{"compound": "Ca2NiIn3", "space_group": "Pmm2", "method": "r2SCAN", "n(Ni 3d) per atom summed over filled states": 9.0, "centre of gravity of the occupied Ni 3d states with respect to the Fermi energy [eV]": -1.14, "n(In 5s) per atom summed over filled states": 1.3, "centre of gravity of the occupied In 5s states with respect to the Fermi energy [eV]": -5.61, "n(In 5p) per atom summed over filled states": 2.6, "centre of gravity of the occupied In 5p states with respect to the Fermi energy [eV]": -2.18}
{"compound": "LiZnAsO₄", "space_group": "R3", "method": "r2SCAN", "effective mass of electrons in the (001) plane [m0]": 0.47, "electron mass parallel to the c-axis [m0]": 0.45}
{"compound": "C₁₆H₁₇ClN₂O₃", "space_group": "P-1", "method": "r2SCAN+rVV10", "hole effective mass at 9° from the a axis [m0]": 12, "hole effective mass at 9° from the normal to the ac plane [m0]": 15}
{"compound": "MnCoIrGe", "space_group": "F-43m", "method": "r2SCAN", "local magnetic moment on Mn [μB]": 3.48, "local magnetic moment on Co [μB]": 1.48, "local magnetic moment on Ir [μB]": 0.19}